HSE06 on r²SCAN+rVV10 geometries gives Ruddlesden-Popper Sr2TiO4 with 1 Ti replaced by Zr per 4 formula units (SG P4/m, σij = 0) (remark: not checked against measurements) a computed bandgap of 3.5 eV.

HSE06 on r²SCAN+rVV10 geometries predicts that rock salt GaN with Er on 25% of the cation sites (stress-free, one quasi-random Ga36Er12N48 cell) (remark: this method missed its lab check; 4f levels left out) has a computed bandgap (counting any defect levels) of 2.8 eV.

HSE06 on r²SCAN+rVV10 geometries predicts that wurtzite AlN ((0001) film at +1% biaxial strain, uniform polarization reversal through the layered hexagonal structure) has a computed bandgap (at the transition state) of 5.0 eV.

HSE06 on r²SCAN+rVV10 geometries predicts that polar orthorhombic (Pca21) HfO2 with Ca on 3.12% of the cation sites and compensating vacancies on 1.56% of the O sites ((111) film at 0% biaxial strain, one quasi-random Hf31CaO63 cell, uniform polarization reversal with oxygen crossing the cation planes, through Pbcm) has a computed bandgap (at the transition state) of 5.0 eV.

DFT-HSE06 gives wurtzite GaN co-doped with Sr (12.5% of cation sites) and Ti (12.5% of cation sites) (no applied stress, one SQS realization with cell contents Ga36Sr6Ti6N48) (remark: this method missed its lab check) a computed bandgap (counting any defect levels) of 2.3 eV.

HSE06 on r²SCAN+rVV10 geometries gives brookite TiO2 with 2 Al for Ti and 2 Cl for O in 8 formula units (lowest arrangement found, stress-free, space group P21) (remark: not checked against measurements; the brookite cell's phonons weren't tested) a computed bandgap of 3.5 eV.

HSE06 on r²SCAN+rVV10 geometries predicts that 12.5% Ge-substituted polar orthorhombic ZrO2 (Pca21) with layer-by-layer dopant filling of adjacent cation planes normal to a (free of stress, Zr28Ge4O64 per cell, coherent 180° polarization switching through the tetragonal (t) phase) has a computed bandgap (at the transition state) of 5.0 eV.

HSE06 on r²SCAN+rVV10 geometries gives ilmenite-type NdInO3 (stress-free, space group R-3) (remark: not checked against measurements; the ilmenite-type cell's phonons weren't tested; 4f levels left out) a computed bandgap of 4.5 eV.